Computed values

Task: estimate the PBE+D3(BJ) result for ordered AlSe0.75S0.25 (P3m1).
Answer: conduction-band effective mass 0.48 m_0

Q: What does PBE give for VWCP (R3m)?
A: The heat of formation is -0.33 eV atom⁻¹.

Task: estimate the PBE0@PBE result for In2GaAlO6 (R3).
Answer: computed band-gap energy 4.41 eV

Task: estimate the PBE result for Li5Ta3Cr3 (Cmcm).
Answer: net magnetization 0.00 μB per atom

Q: What does PBE+D3(BJ) give for orthorhombic CaH2 (-0.8% biaxial strain in the (010) plane) (remark: doubtful)?
A: The hole effective mass mh* harmonically averaged over directions is 1.912 m_0.

Q: What does PET-OMAD-S (machine-learned potential) give for TaP (P-6m2) (on the lattice of MoP)?
A: The C44 is 271.8 GPa.

Q: What does LDA give for a freestanding sheet of HfSSe (+0.75% biaxial strain in its plane)?
A: The average nearest-neighbour interatomic distance is 2.556 Å, the thickness t measured between outermost atomic centres is 2.970 Å, the distance from hafnium to the closest atom in its first coordination shell is 2.511 Å and the longest Hf bond length in the first coordination shell is 2.646 Å.

Q: What does PBEsol give for rock-salt ZrN (remark: without LO-TO splitting)?
A: The maximum zone-center phonon frequency (no LO-TO splitting) is 501 cm^-1.

Q: What does PBE give for WRuP2Br2 (P-6m2)?
A: The DOS within ~0.2 eV of EF is 1.196 states/eV per atom.

Q: What does PBEsol give for Sr2Ge (P6_3/mmc)?
A: The crystal density is 4.428 g/cm³, the average nearest-neighbour interatomic distance is 3.275 Å, the cell length a is 5.376 Å, the c-axis length is 7.428 Å and the average first-shell bond length around the Sr site is 3.538 Å.

Q: What does rev-vdW-DF2 give for 2H-NbS2 (P63/mmc) (at 2 GPa)?
A: The frequency of the lowest Γ-point optical mode (negative values denote imaginary frequencies) is 27.70 cm^-1.

Q: What does PBE give for In2As3Al3N8 (Pm)?
A: The mean As-site bond distance (CN = 4) is 2.231 Å.

Task: estimate the HSE06@PBE result for SnGeSSe (Pm) (+2% biaxial strain in the (001) plane).
Answer: computed band-gap energy 1.32 eV

Q: What does PBE give for Fe3Co3Ga2C (P4mm) (+1% biaxial strain in the (001) plane)?
A: The DOS within ~0.2 eV of EF is 0.647 states/eV per atom, the degree of spin polarisation around EF is -52.64 % and the largest single-site spin moment (m_max) is 2.479 μB.

Task: estimate the GLLB-SC result for BeCd2PbSe4 (Pmm2).
Answer: hole effective mass mh* harmonically averaged over directions 0.489 m_0

Task: estimate the PBE result for In5P2As2Sb (R3m).
Answer: heat of formation -0.18 eV atom⁻¹